Simulation summary

tetragonal CoAgCu6 [P4/mmm, no. 123], neutral Co vacancy, supercell size: 32 atoms, reference: pure elements by PET-OMat-S (machine-learned potential) -> energy of formation 0.5 eV
orthorhombic MgAg14Al [Amm2, no. 38], neutral Ag vacancy (site 2 of 7), supercell size: 32 atoms, reference: pure elements by PET-OMAD-S (machine-learned potential) -> energy of formation 1.0 eV
tetragonal In5S8 [I-4m2, no. 119], neutral S self-interstitial, S-rich environment, 26 atoms per supercell by BEEF-vdW (remark: doubtful: it includes the strain energy of another functional's geometry) -> energy of formation -0.7 eV
rhombohedral CaAl2As2 [R-3m, no. 166], neutral As-on-Al antisite defect, supercell size: 65 atoms, reference: pure elements by MACE-MPA-0 (machine-learned potential) -> energy of formation 1.1 eV